{"formula": "VRh", "sg": "P4/mmm", "xc": "r2SCAN+D3(BJ)", "DOS within ~0.4 eV of EF [states/eV per atom]": 1.021}
{"formula": "Cu5Pd2Rh", "sg": "I4/mmm", "case": "neutral V_{Pd}, supercell of 32 atoms", "xc": "HSE06", "DOS within ~0.4 eV of EF [states/eV per atom]": 0.438}
{"formula": "InGa3S4", "sg": "R3m", "case": "neutral In-on-S antisite (site 2 of 4), 32-atom cell", "xc": "LDA", "remark": "doubtful: the moment doesn't fit the electron count, so bands are partly filled on this k-mesh", "net spin magnetic moment per cell [μ_B]": 0.562, "largest atomic spin magnetic moment [μ_B]": 0.041}
{"formula": "Bi (bismuth)", "sg": "P6_3/mmc", "case": "(0001) surface plane, 10.4 Å thick", "xc": "GAM", "remark": "doubtful", "DOS within ~0.2 eV of EF [states/eV per atom]": 0.350}
{"formula": "Pt2FeTi", "case": "(100)-oriented slab, thickness ≈ 8 Å, indexed as {110} in the underlying tetragonal cell, Ni substituted for the outermost Fe", "xc": "LDA", "remark": "doubtful", "DOS within ~0.2 eV of EF [states/eV per atom]": 0.975, "spin polarization near the Fermi level [%]": -37.63, "largest atomic spin magnetic moment [μ_B]": 2.173}
{"formula": "D019 WIr3", "sg": "P63/mmc", "case": "(10-10) surface, 19.0 Å film", "xc": "PBEsol", "electron work function [eV]": 5.1}
{"formula": "Au2Pd3Sr", "sg": "P6/mmm", "case": "La_{Sr}, sublattice concentration 1/6", "xc": "HSE06", "DOS within ~0.4 eV of EF [states/eV per atom]": 0.307}
{"formula": "W2VB2", "sg": "P4/mbm", "case": "Ga_{B}, sublattice concentration 1/12", "xc": "r2SCAN+SOC", "energy of substitution [eV]": 3.0}
{"formula": "CdO", "sg": "Pm-3n", "case": "neutral Cd vacancy, 24-atom cell", "xc": "LDA", "calculated largest energy gap near the Fermi level [eV]": 0.361, "calculated occupied-unoccupied gap [eV]": 0.000, "lab value": "undoped CdO (Fm-3m): optical gap 2.2 eV"}
{"formula": "AuScBa (100) surface", "sg": "P4/nmm", "case": "12.0 Å thick", "xc": "HSE12s+SOC", "remark": "doubtful: it includes the strain energy of another functional's geometry", "surface formation energy [J/m²]": 0.7}
{"formula": "In8CoCa2", "sg": "P4/mmm", "case": "neutral In_{i}, supercell of 33 atoms", "xc": "HSE06", "DOS within ~0.4 eV of EF [states/eV per atom]": 0.376}
{"formula": "MoN2 (molybdenum dinitride)", "sg": "P-6m2", "case": "As_{N}, sublattice concentration 1/36", "xc": "vdW-DF2", "energy of substitution [eV]": 3.6}
{"formula": "HRhS2", "sg": "Pmn21", "xc": "LDA", "remark": "doubtful: it includes the strain energy of another functional's geometry", "formation energy from the elements [eV atom⁻¹]": -0.5}
{"formula": "BaMo2WSe3", "sg": "P21/m", "xc": "r²SCAN", "DOS within ~0.4 eV of EF [states/eV per atom]": 0.434, "alloy formation enthalpy from the P63/m parent compounds BaMo3Se3 and BaW3Se3 [meV/atom]": -1.168}
{"formula": "ThBaCs2S4", "sg": "P2/m", "case": "neutral V_{Ba}, supercell size: 32 atoms, reference: pure elements", "xc": "PBEsol", "energy of formation [eV]": 7.4}
{"formula": "RuPdF6", "sg": "R-3", "xc": "r2SCAN+rVV10", "remark": "doubtful: the run may have ended in a false, metastable or unconverged electronic or spin state", "DOS within ~0.4 eV of EF [states/eV per atom]": 0.365}